DFT results

With GGA-PBE, we obtain for Dy2PdPt3In2 intermetallic (P-4m2) a bulk modulus K of 120 GPa.
With r2SCAN+U, we obtain for Ba8Mn13Pd3O40 (barium manganese palladium oxide) (P-1) a computed Eg of 1.0 eV.
Calculations on Ba3PtI4 (barium platinum iodide) (P6_3/m) with HSE06 yield a computed minimum direct band gap of 0.88 eV.
Calculations on LiPbF3 (lithium lead fluoride) (P4mm) with r2SCAN+rVV10 yield a net spin moment of 0.0 μ_B/atom.
Calculations on BiTeCl (P-3m1) with r2SCAN+rVV10 yield a net spin moment of 0.0 μ_B/atom.
Calculations on Li3Fe2GaO6 (lithium iron gallium oxide) (P-3m1) with r2SCAN+U yield a net spin moment of 0.0 μ_B/atom.
With HSE06, we obtain for Co(IO3)3 (R3) a computed minimum direct band gap of 4.18 eV and a computed band gap including spin-orbit coupling of 3.97 eV.
Calculations on CsTlCu2Se2 (cesium thallium copper selenide) (P4mm) with r²SCAN yield an atomic volume of 26 A^3/atom.